Computed values

r2SCAN+rVV10 gives AgAuY in No. 63 an average DOS within approximately ±0.2 eV of the Fermi level of 0.549 states/eV per atom.
HSE06 gives SnNbTi2 in No. 63 an average DOS within approximately ±0.2 eV of the Fermi level of 0.661 states/eV per atom.
SG4 gives TaNbW2 in P2/m an average DOS within approximately ±0.2 eV of the Fermi level of 0.734 states/eV per atom and an average v_F of 5.548 10⁵ m/s.
r²SCAN predicts that SnInHf in No. 63 has an average DOS within approximately ±0.2 eV of the Fermi level of 0.454 states/eV per atom.